{"compound": "WS₂ containing 10^20.6 Nb atoms/cm³, grown at 850 °C and anion richness 0.85 (0 = anion-poor, 1 = anion-rich)", "method": "HSE06 defect energies with mass action", "remark": "an upper limit", "compensating charge density (log10 of the value in cm⁻³)": 12}
{"compound": "KVO₂(OH)₂", "space_group": "No. 43", "method": "DD-r²SCANH", "energy by which the lowest direct gap exceeds the band gap with the DD-r2SCANH functional [eV]": 0.00}
{"compound": "Nd2P2SeS", "space_group": "P-1", "method": "r²SCAN", "mean atomic volume [Å³/atom]": 22.9}
{"compound": "Sillén-type BaBiO2Br", "space_group": "Cmcm", "method": "r²SCAN+rVV10", "net magnetic moment μ [μ_B/atom]": 0.00}
{"compound": "Al₄Ga₁₈In₁₄N₃₆:Ba (30 nm thick)", "method": "VASP (HSE06 on PBE+U geometries)", "transition level referenced to the VBM [eV]": 1.128, "activation energy for electron capture [eV]": 0.111, "log10 of the trap-assisted (SRH) recombination lifetime [s]": -8.72, "log10(IQE) at J = 10 A cm⁻² [%]": -1.40}
{"compound": "CeThN2BrCl", "space_group": "P4mm", "method": "r²SCAN", "computed E_gap [eV]": 1.58}
{"compound": "ZnSe doped to 10^18 cm⁻³ with nitrogen, grown at 600 °C in 10^0 bar of hydrogen with the anion chemical potential a fraction 0 of the way from the anion-poor to the anion-rich limit, and subsequently annealed at 600 °C", "method": "VASP (PBEsol)", "decimal logarithm of the hole number density per cubic centimetre": 17.76, "acceptor ionization energy [eV]": 0.0820, "thermodynamic supersaturation [eV]": -0.211}
{"compound": "Au (100) surface", "method": "r²SCAN", "specific surface energy [J/m^2]": 1.05, "observed": "Au (Fm-3m): mean surface energy = 1.41 J/m² (near melting point)"}
{"compound": "Sb solute in Ag under −1.5 GPa at T = 410 °C", "method": "PBEsol barriers and modes in the five-frequency model", "remark": "positive pressure is hydrostatic tension", "log10 solute diff. coeff. (cm2/s)": -14.40}
{"compound": "Ir Σ5(310) with Ca and O", "method": "GGA-PBE", "excess energy per unit grain boundary area [J/m^2]": -2.18, "grain boundary segregation energy [eV per solute]": -2.80, "grain boundary embrittling potency [eV per solute]": 1.75, "energy of segregation of the least tightly bound solute [eV]": -2.96}
{"compound": "ZrRhAs", "space_group": "No. 216", "method": "r²SCAN+rVV10", "net magnetic moment μ [μ_B/atom]": 0.00}
{"compound": "Si: the Si(001) surface with 2 P and 2 H added, structure 7e225c", "method": "r²SCAN", "relative energy (starting structure = 0) [eV]": 0.18}